When Ru-doped Σ7 (321)[-111] symmetric tilt grain boundary in fcc Cu (1 solute atom per 0.96 nm²) is calculated with r²SCAN (remark: not checked against measurements), the free surface segregation energy E_seg (bulk Cu substitutional reference, as-cleaved solute site, exothermic negative) is 0.36 eV.